First-principles data

With PBEsol on HSE06 bands, we obtain for n-type carriers in ordered Ge0.25Si0.75 (P-4m2, No. 115) a μ_drift (∥ a, 300 K) of 1400 cm2/V·s and a μ_drift (∥ c, 300 K) of 3500 cm2/V·s.
With PBEsol on HSE06 bands + spin-orbit coupling, we obtain for free holes in hexagonal Li2O2 (remark: At their thermal speed the carriers would travel less than 0.5 nm between collisions, so transport in bands, which the calculation assumes, doesn't hold) a 300 K drift mobility of 3.5 cm2/V·s, a weighted carrier mobility at 300 K of 87 cm2/V·s, a carrier diffusion coefficient at 300 K of 0.090 cm²/s, a transport lifetime τtr at 300 K of 7.7 fs, an acoustic phonon contribution to resistivity (to the nearest 5%) of 5 and a conductivity mass (300 K) of 3.8 m0.
With PBEsol on HSE06 bands + spin-orbit coupling, we obtain for n-type carriers in B1 PbSe (remark: The mobility isn't shown to be converged with the carriers' mesh of wavevectors; HSE06's gap is hardly wider than PBEsol's, or is narrower, as it can be where PBEsol inverts the bands. The scattering would then be that of the wrong states, so the values are doubtful) a 300 K drift mobility of 1600 cm2/V·s, a weighted carrier mobility at 300 K of 190 cm2/V·s, a carrier diffusion coefficient at 300 K of 41 cm²/s, a transport lifetime τtr at 300 K of 82 fs, a conductivity mass (300 K) of 0.092 m0 and a m*_DOS (all valleys, 300 K) of 0.25 m0.
Calculations on free holes in 2H-AlCuO2 (P63/mmc, No. 194) with PBEsol on HSE06 bands yield a μ_drift (∥ a, 300 K) of 12 cm2/V·s and a μ_drift (∥ c, 300 K) of 2.1 cm2/V·s.
Calculations on free holes in ordered ZnTe0.5Se0.5 (P-4m2, No. 115) with PBEsol on HSE06 bands + spin-orbit coupling yield a μ_drift (∥ a, 300 K) of 200 cm2/V·s and a μ_drift (∥ c, 300 K) of 120 cm2/V·s.
With PBEsol on HSE06 bands, we obtain for n-type carriers in chalcopyrite GaCuS2 (I-42d, No. 122) a μ_drift (∥ a, 300 K) of 910 cm2/V·s and a μ_drift (∥ c, 300 K) of 840 cm2/V·s.
With PBEsol on HSE06 bands + spin-orbit coupling, we obtain for free holes in zinc-blende MgS a 300 K drift mobility of 8.6 cm2/V·s, a weighted carrier mobility at 300 K of 57 cm2/V·s, a carrier diffusion coefficient at 300 K of 0.22 cm²/s, a transport lifetime τtr at 300 K of 9.1 fs, an acoustic phonon contribution to resistivity (to the nearest 5%) of 30 and a conductivity mass (300 K) of 1.9 m0.
With PBEsol on HSE06 bands, we obtain for n-type carriers in 4H-SiC (remark: The power factor isn't converged with the carriers' mesh of wavevectors) a 300 K drift mobility of 1300 cm2/V·s, a weighted carrier mobility at 300 K of 870 cm2/V·s, a carrier diffusion coefficient at 300 K of 34 cm²/s, a transport lifetime τtr at 300 K of 270 fs, an acoustic phonon contribution to resistivity (to the nearest 5%) of 20 and a conductivity mass (300 K) of 0.36 m0.
With PBEsol on HSE06 bands, we obtain for free holes in tetragonal MgF2 (remark: At their thermal speed the carriers would travel less than 0.5 nm between collisions, so transport in bands, which the calculation assumes, doesn't hold) a 300 K drift mobility of 3.5 cm2/V·s, a weighted carrier mobility at 300 K of 19 cm2/V·s, a carrier diffusion coefficient at 300 K of 0.090 cm²/s, a transport lifetime τtr at 300 K of 6.5 fs, an acoustic phonon contribution to resistivity (to the nearest 5%) of 0.00 and a conductivity mass (300 K) of 3.3 m0.
Calculations on holes in Sb2TeSe2 (R3m) with PBEsol on HSE06 bands + spin-orbit coupling (remark: The mobility isn't shown to be converged with the carriers' mesh of wavevectors; Its two meshes differ by a factor of 1.5 or more, so the mobility and what follows from it may be far off; The power factor isn't converged with the carriers' mesh of wavevectors) yield a μ_drift (∥ a, 300 K) of 500 cm2/V·s and a μ_drift (∥ c, 300 K) of 340 cm2/V·s.